Q: What does DD-PBE0 on HSE06 geometries give for Pt incorporated on the Ga sublattice (Pt_Ga) in wurtzite gallium(III) nitride [P63mc] (charge +2, spin 1/2, about Cs symmetry, nucleus: Ga with 4 N at 1.92 to 2.01 Å, 3.21 Å from the atom with the most spin, mean of 4 alike) (remark: the isotropic part lacks core polarization)?
A: The A_iso(⁶⁹Ga) is -16.1 MHz and the b(⁶⁹Ga) (axial hf term, A∥ = a + 2b) is -0.73 MHz.

Q: What does DD-PBE0 on HSE06 geometries give for C incorporated on the O sublattice next to Li incorporated on the Ga sublattice (C_O–Li_Ga) in beta-gallia [C2/m] (charge +1, spin 1/2, on the Ga site with 6 O at a mean 2.00 Å and the O site with 4 Ga at a mean 2.01 Å, about Cs symmetry, nucleus: Ga with 5 O at 1.91 to 2.00 Å, 3.41 Å from the atom with the most spin, mean of 2 alike) (remark: this charge is never the stable one; the isotropic part lacks core polarization)?
A: The A_iso(⁶⁹Ga) is 20.3 MHz and the b(⁶⁹Ga) (axial hf term, A∥ = a + 2b) is 1.52 MHz.